First-principles data

When cyclo-CH(CH₂CH₃)CH₂CH₂CH₂CH₂ adsorbed on Rh(211) is calculated with detailed balance with unit sticking on optB88-vdW//rev-vdW-DF2 (remark: the same calculation in rev-vdW-DF2 missed its lab check on binding energies), the log10 of the desorption rate constant in s⁻¹ at 200 °C is 4.8, the log10 of the desorption rate constant in s⁻¹ at 300 °C is 6.9 and the log10 of the desorption rate constant in s⁻¹ at 400 °C is 8.4.
When adsorbed HF on Co(0001) is calculated with detailed balance with unit sticking on RPBE//rev-vdW-DF2 (remark: the same calculation in rev-vdW-DF2 missed its lab check on binding energies), the log10 of the desorption rate constant in s⁻¹ at 200 °C is 13.1, the log10 of the desorption rate constant in s⁻¹ at 300 °C is 13.1 and the log10 of the desorption rate constant in s⁻¹ at 400 °C is 13.1.
When adsorbed CH₃C(CH₃)O on Mo(110) is calculated with detailed balance with unit sticking on r²SCAN+rVV10//rev-vdW-DF2 (remark: the same calculation in rev-vdW-DF2 missed its lab check on binding energies), the log10 of the desorption rate constant in s⁻¹ at 200 °C is -4.3, the log10 of the desorption rate constant in s⁻¹ at 300 °C is -0.3 and the log10 of the desorption rate constant in s⁻¹ at 400 °C is 2.4.
We ran detailed balance with unit sticking on optB88-vdW//rev-vdW-DF2 on Ru(acac)3 adsorbed on the Ru(10-15) surface (acac: acetylacetonate) (remark: the same calculation in rev-vdW-DF2 missed its lab check on binding energies) and found that its log10 of the desorption rate constant in s⁻¹ at 200 °C is -37.8, its log10 of the desorption rate constant in s⁻¹ at 300 °C is -27.3 and its log10 of the desorption rate constant in s⁻¹ at 400 °C is -19.9.
We ran detailed balance with unit sticking on RPBE//rev-vdW-DF2 on H2 adsorbed on Mo/Si-terminated tetragonal MoSi2(110) (remark: the same calculation in rev-vdW-DF2 missed its lab check on binding energies) and found that its log10 of the desorption rate constant in s⁻¹ at 200 °C is 11.1, its log10 of the desorption rate constant in s⁻¹ at 300 °C is 11.6 and its log10 of the desorption rate constant in s⁻¹ at 400 °C is 12.0.
When Al/Ni-terminated NiAl(110) with adsorbed CH₃ is calculated with detailed balance with unit sticking on optB88-vdW//rev-vdW-DF2 (remark: the same calculation in rev-vdW-DF2 missed its lab check on binding energies), the log10 of the desorption rate constant in s⁻¹ at 200 °C is 0.5, the log10 of the desorption rate constant in s⁻¹ at 300 °C is 3.3 and the log10 of the desorption rate constant in s⁻¹ at 400 °C is 5.2.
We ran detailed balance with unit sticking on r²SCAN+rVV10//rev-vdW-DF2 on Al(C₂H₅)₂I on Al-terminated θ-CuAl₂(001) (remark: the same calculation in rev-vdW-DF2 missed its lab check on binding energies) and found that its log10 of the desorption rate constant in s⁻¹ at 200 °C is 0.7, its log10 of the desorption rate constant in s⁻¹ at 300 °C is 3.6 and its log10 of the desorption rate constant in s⁻¹ at 400 °C is 5.6.
When Ni/Si-terminated NiSi(111) with adsorbed SiI₂ is calculated with detailed balance with unit sticking on rev-vdW-DF2 (remark: this method missed its lab check on binding energies; the surface itself rearranges; a bond is so stretched that an adsorbate may be little more than its pieces; some starts fell apart, so it may be short-lived), the log10 of the desorption rate constant in s⁻¹ at 200 °C is -11.0, the log10 of the desorption rate constant in s⁻¹ at 300 °C is -6.1 and the log10 of the desorption rate constant in s⁻¹ at 400 °C is -2.7.
We ran detailed balance with unit sticking on rev-vdW-DF2 on AlH(CH3)Cl adsorbed on Al-terminated RuAl(100) (remark: this method missed its lab check on binding energies) and found that its log10 of the desorption rate constant in s⁻¹ at 200 °C is -5.4, its log10 of the desorption rate constant in s⁻¹ at 300 °C is -1.3 and its log10 of the desorption rate constant in s⁻¹ at 400 °C is 1.5.
When adsorbed SiF₃I on Si-terminated C54-TiSi₂(111) is calculated with detailed balance with unit sticking on r²SCAN+rVV10//rev-vdW-DF2 (remark: the same calculation in rev-vdW-DF2 missed its lab check on binding energies), the log10 of the desorption rate constant in s⁻¹ at 200 °C is 13.1, the log10 of the desorption rate constant in s⁻¹ at 300 °C is 13.6 and the log10 of the desorption rate constant in s⁻¹ at 400 °C is 13.8.
When adsorbed HCOOH on Ir(111) is calculated with detailed balance with unit sticking on rev-vdW-DF2 (remark: this method missed its lab check on binding energies), the log10 of the desorption rate constant in s⁻¹ at 200 °C is 9.2, the log10 of the desorption rate constant in s⁻¹ at 300 °C is 10.4 and the log10 of the desorption rate constant in s⁻¹ at 400 °C is 11.3.
We ran detailed balance with unit sticking on rev-vdW-DF2 on AlH(CH3)Cl adsorbed on Al/Rh-terminated RhAl(110) (remark: this method missed its lab check on binding energies) and found that its log10 of the desorption rate constant in s⁻¹ at 200 °C is -10.2, its log10 of the desorption rate constant in s⁻¹ at 300 °C is -5.5 and its log10 of the desorption rate constant in s⁻¹ at 400 °C is -2.2.
We ran detailed balance with unit sticking on r²SCAN+rVV10//rev-vdW-DF2 on CH3NH2 adsorbed on Si-terminated TaSi2(10-12) (remark: the same calculation in rev-vdW-DF2 missed its lab check on binding energies) and found that its log10 of the desorption rate constant in s⁻¹ at 200 °C is 5.9, its log10 of the desorption rate constant in s⁻¹ at 300 °C is 7.8 and its log10 of the desorption rate constant in s⁻¹ at 400 °C is 9.1.
When NO adsorbed on Al-terminated Al3Ti(110) is calculated with detailed balance with unit sticking on r²SCAN+rVV10//rev-vdW-DF2 (remark: the same calculation in rev-vdW-DF2 missed its lab check on binding energies), the log10 of the desorption rate constant in s⁻¹ at 200 °C is -14.5, the log10 of the desorption rate constant in s⁻¹ at 300 °C is -9.0 and the log10 of the desorption rate constant in s⁻¹ at 400 °C is -5.1.
When cyclic C(CHCH₃)CHCHCHCH adsorbed on Si-terminated NiSi₂(111) is calculated with detailed balance with unit sticking on r²SCAN+rVV10//rev-vdW-DF2 (remark: the same calculation in rev-vdW-DF2 missed its lab check on binding energies), the log10 of the desorption rate constant in s⁻¹ at 200 °C is -6.5, the log10 of the desorption rate constant in s⁻¹ at 300 °C is -2.1 and the log10 of the desorption rate constant in s⁻¹ at 400 °C is 1.0.
When MoCl₃ adsorbed on the Si-terminated Mo₅Si₃(110) surface is calculated with detailed balance with unit sticking on rev-vdW-DF2 (remark: this method missed its lab check on binding energies), the log10 of the desorption rate constant in s⁻¹ at 200 °C is -32.9, the log10 of the desorption rate constant in s⁻¹ at 300 °C is -24.0 and the log10 of the desorption rate constant in s⁻¹ at 400 °C is -17.7.